{"compound": "monoclinic TaVB₂", "space_group": "#6", "method": "PET-MAD-S 1.6 (machine-learned potential)", "TaB–VB mixing energy (Cmcm endmembers as reference) [meV/atom]": 29.99}
{"compound": "monoclinic TaV₃B₄", "space_group": "#8", "method": "RPA@r2SCAN", "TaB–VB mixing energy (Cmcm endmembers as reference) [meV/atom]": 31.03}